Compound  Symmetry  Case  Method  Remark  Result
trigonal NaBaGaF₆  P312, No. 149  neutral H interstitial defect, vs. pure elements, 27 atoms/cell  r2SCAN  -  ΔE_f 2.31 eV
monoclinic Ca₃Pd₄Bi₂  C2/m, No. 12  neutral Pd vacancy (10-fold site), vs. pure elements, 36 atoms/cell  SevenNet-0 (machine-learned potential)  -  ΔE_f 0.50 eV
tetragonal Ti₃FeRh₂ (101)  P4/mmm, No. 123  film thickness 8.4 Å  PBEsol  -  workfunction 3.74 eV
monoclinic ordered CdS₀.₂₅Se₀.₆₂₅Te₀.₁₂₅  Cm, No. 8  neutral Se vacancy (site 5 of 5), vs. pure elements, 32 atoms/cell  N12  doubtful: it includes the strain energy of another functional's geometry  ΔE_f 2.64 eV
hexagonal Ti₄AlSiC₂  P6̄m2, No. 187  -  HSE06  -  calculated E_g 0.00 eV
tetragonal VTl₂F₄  I4/mmm, No. 139  -  r2SCAN  -  magnetic moment per atom 0.41 μB/atom
tetragonal Nb₂VC₂  P4/mbm, No. 127  -  LAK  -  mean atomic volume 11.4 Å³ per atom
tetragonal Ti₂Ta₂Co  I4/mmm, No. 139  neutral antisite Co on the Ta sublattice, supercell of 25 atoms  BEEF-vdW  -  degree of spin polarisation around E_F 0.10 %; largest atomic spin magnetic moment 0.624 Bohr magnetons